low-density non-crystalline InGaZnO4 (mass density 4.75 g/cm³), Ga atom (bonded to 4 O; 3.16 Å from the defect) at an O vacancy holding one H (charge -1; as H on metal; the missing O was bonded to 3 In; nearest metals In at 1.6 Å, In at 1.9 Å, In at 2.1 Å, Zn at 3.0 Å and Zn at 3.3 Å); r2SCAN (remark: not checked against measurements; a learned potential made the glass; it may ionize in a larger cell; metals trap two of the electrons, and in HSE06 such forms are almost never as stable as charge +1; without the cell's charged background, about 0.2 eV higher per unit of positive charge; with the core hole its sign may differ); Ga 1s XPS binding energy shift (initial-state approximation) referenced to the mean of all Ga sites in the defect-free film -0.03 eV; initial-state ΔBE(Ga 1s) vs. the same atom without the defect -0.23 eV
amorphous Ga-Zn oxide (Ga:Zn = 1:1), Ga atom (with a share of the trapped electrons; neighbours O at 1.86, 1.87 and 1.88 Å; nearest metal Ga at 2.51 Å; 1.59 Å from the defect) at an O vacancy (charge 0; the missing O was bonded to 2 Ga and 2 Zn; nearest metals Ga at 1.4 Å, Ga at 1.6 Å, Zn at 2.3 Å, Zn at 2.8 Å and Zn at 2.9 Å); r2SCAN (remark: not checked against measurements; a learned potential made the glass; with the core hole its sign may differ); Ga 1s XPS binding energy shift (initial-state approximation) referenced to the mean of all Ga sites in the defect-free film -0.01 eV; initial-state ΔBE(Ga 1s) vs. the same atom without the defect 0.19 eV